Calculated properties

We ran harmonic transition-state theory on optB88-vdW//rev-vdW-DF2 on the reaction CH2CH* → CH2* + CH* on Mo(110) (remark: the same calculation in rev-vdW-DF2 missed its lab check on barriers; the barrier may be far too high, as the path may not begin at the reactant's lowest pose; only an estimate, as no saddle converged) and found that its 200 °C forward rate constant, log10(k/s⁻¹) is 3.7, its 300 °C forward rate constant, log10(k/s⁻¹) is 5.4, its 400 °C forward rate constant, log10(k/s⁻¹) is 6.6 and its 300 °C reverse rate constant per site at unit coverages, log10(k/s⁻¹) is 0.4.

When the formation of MoO(NH₂)Cl₃* and HCl* from MoO(NH₂)Cl₄* and H* on the (001) facet of β-Mo₂N terminated by both molybdenum and nitrogen is calculated with harmonic transition-state theory on rev-vdW-DF2 (remark: this method missed its lab check on barriers; a much lower path may exist; only an estimate, as no saddle converged), the log10 of the forward rate constant in site⁻¹ s⁻¹ at 200 °C and unit coverages is 0.2, the log10 of the forward rate constant in site⁻¹ s⁻¹ at 300 °C and unit coverages is 2.6, the log10 of the forward rate constant in site⁻¹ s⁻¹ at 400 °C and unit coverages is 4.4 and the 300 °C reverse rate constant per site at unit coverages, log10(k/s⁻¹) is -3.6.

When the decomposition of surface-bound CH₃C(CH₃)N to surface-bound CH₃C(CH₂)N and hydrogen adatom on Ni(111) is calculated with harmonic transition-state theory on rev-vdW-DF2 (remark: this method missed its lab check on barriers), the 200 °C forward rate constant, log10(k/s⁻¹) is 5.1, the 300 °C forward rate constant, log10(k/s⁻¹) is 6.3, the 400 °C forward rate constant, log10(k/s⁻¹) is 7.2 and the 300 °C reverse rate constant per site at unit coverages, log10(k/s⁻¹) is 7.1.

We ran harmonic transition-state theory on r2SCAN+rVV10//rev-vdW-DF2 on the Ru(CH₃)Cl(CO)₃* fragmentation step giving RuCl(CO)₃* + CH₃* on an Ru(0001) slab (remark: the same calculation in rev-vdW-DF2 missed its lab check on barriers; no saddle, as the path falls straight to the products) and found that its 200 °C forward rate constant, log10(k/s⁻¹) is 10.7, its 300 °C forward rate constant, log10(k/s⁻¹) is 11.0, its 400 °C forward rate constant, log10(k/s⁻¹) is 11.2 and its 300 °C reverse rate constant per site at unit coverages, log10(k/s⁻¹) is 2.9.

We ran harmonic transition-state theory on optB88-vdW//rev-vdW-DF2 on the reaction SiCl3CH3* → SiCl2CH3* + Cl* on Si-terminated hexagonal MoSi2(10-11) (remark: the same calculation in rev-vdW-DF2 missed its lab check on barriers) and found that its 200 °C forward rate constant, log10(k/s⁻¹) is 2.2, its 300 °C forward rate constant, log10(k/s⁻¹) is 4.0, its 400 °C forward rate constant, log10(k/s⁻¹) is 5.2, its 300 °C reverse rate constant per site at unit coverages, log10(k/s⁻¹) is -0.9 and its log10 of the reactive sticking probability at 300 °C is -7.4.

When the reaction cyclo[C(CCH)CCHCHCH]* → cyclo[C(C)CCHCHCH]* + CH* on Al/Ni-terminated NiAl(110) is calculated with harmonic transition-state theory on r2SCAN+rVV10//rev-vdW-DF2 (remark: the same calculation in rev-vdW-DF2 missed its lab check on barriers), the 200 °C forward rate constant, log10(k/s⁻¹) is -3.6, the 300 °C forward rate constant, log10(k/s⁻¹) is -0.8, the 400 °C forward rate constant, log10(k/s⁻¹) is 1.2 and the 300 °C reverse rate constant per site at unit coverages, log10(k/s⁻¹) is 4.7.

We ran harmonic transition-state theory on rev-vdW-DF2 on decomposition of surface-bound SiF₃CH₃ to CH₃* and SiF₃* on Ru/Si-terminated CsCl-type RuSi (110) (remark: this method missed its lab check on barriers; DFT didn't follow the whole path) and found that its 200 °C forward rate constant, log10(k/s⁻¹) is -1.7, its 300 °C forward rate constant, log10(k/s⁻¹) is 0.4, its 400 °C forward rate constant, log10(k/s⁻¹) is 2.0, its 300 °C reverse rate constant per site at unit coverages, log10(k/s⁻¹) is -0.2 and its log10 of the reactive sticking probability at 300 °C is -12.8.

We ran harmonic transition-state theory on rev-vdW-DF2 on the reaction CH3N* → CH3* + N* on N/Ti-terminated TiN(100) (remark: this method missed its lab check on barriers) and found that its 200 °C forward rate constant, log10(k/s⁻¹) is -14.3, its 300 °C forward rate constant, log10(k/s⁻¹) is -9.6, its 400 °C forward rate constant, log10(k/s⁻¹) is -6.4 and its 300 °C reverse rate constant per site at unit coverages, log10(k/s⁻¹) is 0.2.

We ran harmonic transition-state theory on r2SCAN+rVV10//rev-vdW-DF2 on CH₂CCH_ad → CHCCH_ad + H_ad on PtSi (011) (Si-terminated, axes b < a < c) (remark: the same calculation in rev-vdW-DF2 missed its lab check on barriers) and found that its 200 °C forward rate constant, log10(k/s⁻¹) is 3.5, its 300 °C forward rate constant, log10(k/s⁻¹) is 5.2, its 400 °C forward rate constant, log10(k/s⁻¹) is 6.4 and its 300 °C reverse rate constant per site at unit coverages, log10(k/s⁻¹) is -1.1.

We ran harmonic transition-state theory on optB88-vdW//rev-vdW-DF2 on cleavage of hydrogen from surface-bound Si₃H₈, with SiH₃SiH₂SiH₂ and H both staying adsorbed, on NbSi₂(101̄2) terminated by silicon (remark: the same calculation in rev-vdW-DF2 missed its lab check on barriers; it probably has a faster way to split) and found that its 200 °C forward rate constant, log10(k/s⁻¹) is 12.7, its 300 °C forward rate constant, log10(k/s⁻¹) is 12.8, its 400 °C forward rate constant, log10(k/s⁻¹) is 12.8, its 300 °C reverse rate constant per site at unit coverages, log10(k/s⁻¹) is 5.3 and its log10 of the reactive sticking probability at 300 °C is 0.0.

We ran harmonic transition-state theory on optB88-vdW//rev-vdW-DF2 on the reaction Al(iPr-amd)* → Al* + iPr-amd* on Al/Co-terminated CoAl(110) (iPr-amd: N,N'-diisopropylacetamidinate) (remark: the same calculation in rev-vdW-DF2 missed its lab check on barriers; the program warned about an electronic state; DFT didn't follow the whole path) and found that its 200 °C forward rate constant, log10(k/s⁻¹) is -11.0, its 300 °C forward rate constant, log10(k/s⁻¹) is -7.2, its 400 °C forward rate constant, log10(k/s⁻¹) is -4.6 and its 300 °C reverse rate constant per site at unit coverages, log10(k/s⁻¹) is 4.7.

When the dissociation of adsorbed CH₃OH into adsorbed CH₃ and OH on the Si-terminated C54 TiSi₂(111) surface is calculated with harmonic transition-state theory on rev-vdW-DF2 (remark: this method missed its lab check on barriers; a structure isn't fully relaxed), the 200 °C forward rate constant, log10(k/s⁻¹) is 4.2, the 300 °C forward rate constant, log10(k/s⁻¹) is 5.9, the 400 °C forward rate constant, log10(k/s⁻¹) is 7.2, the 300 °C reverse rate constant per site at unit coverages, log10(k/s⁻¹) is -5.4 and the log10 of the reactive sticking probability at 300 °C is -6.7.